formula  space group  theory  result
Y₂CH₂  P3̄m1, trigonal  r²SCAN  λ at the reflectance dip 400 nm; dip reflectance 17 %
κ-Co3AlC  Pm-3m  r²SCAN  ħω_p 3.84 eV; Fermi velocity v_F (rms) 4.08 ×10⁵ m/s; interconnect figure of merit ρλ 14.2 ×10⁻¹⁶ Ω m²; charge-current spin polarization P_j 30 %